{"compound": "tetragonal CoRh5", "space_group": "P4/mmm", "method": "DFT-PBEsol", "Debye temperature (elastic) [K]": 514.5}
{"compound": "CsCoC4O4", "space_group": "I-4", "system": "-0.5% biaxial strain in the (001) plane", "method": "DFT-HSE06", "theoretical smallest direct gap [eV]": 5.206}
{"compound": "hexagonal Y2O3", "space_group": "P-3m1", "system": "ε_[11-20] = -2%, uniaxial", "method": "B3PW91", "theoretical smallest direct gap [eV]": 6.390, "measured": "unstrained Y2O3 (Ia-3): band gap = 5.6 eV (approximate)"}
{"compound": "orthorhombic ordered In0.2Al0.8P0.8Sb0.2", "space_group": "Imm2", "method": "DFT-r2SCAN", "polycrystalline P-wave velocity [km s⁻¹]": 6.314, "polycrystalline shear wave velocity [km s⁻¹]": 3.537, "Debye temperature (elastic) [K]": 412.1}